Computed values

* Ta2OsRu in C2: rMS-RPBEl N(E) within ~0.4 eV of EF 0.658 states/eV per atom
* BaNCOI in Pnma, No. 62, arsenic replacing carbon (AsC), 1 in 8: PET-OMat-S (machine-learned potential) substitutional energy 3.00 eV
* (1 1 0) VNi₂Zn surface in P4/mmm, No. 123, 7.2 Å film: r2SCAN+rVV10 E_vac − EF 4.67 eV
* (1 1 0) Ca₂BiAs surface in P4/mmm, No. 123, 12.5 Å film: HSEsol (remark: doubtful: it includes the strain energy of another functional's geometry) surface energy per unit area 0.53 J m-2
* Hf₃PtS₈ in P2/m, No. 10, atomically thin sheet, 1 layer: HSE06+D3(BJ) IP 6.80 eV
* Heusler ScPd2Sn in Fm-3m, (110) surface, 6.9 Å film: HSE (remark: doubtful: it includes the strain energy of another functional's geometry) surface energy per unit area 1.22 J m-2
* Y₂Zn₂Al, (100) thin film, about 10 Å thick (on the ordered crystal's own axes), with Gd for the outermost Y: HSE12s N(E) within ~0.2 eV of EF 0.636 states/eV per atom, spin polarization around the Fermi energy -11.22 %, largest local magnetic moment (spin contribution) 7.361 μ_B
* Ca₃Zn₂Ga₉ in C2/m, No. 12, barium replacing calcium (BaCa) (12-fold site), 1 in 6: MACE-MPA-0 (machine-learned potential) substitutional energy 0.28 eV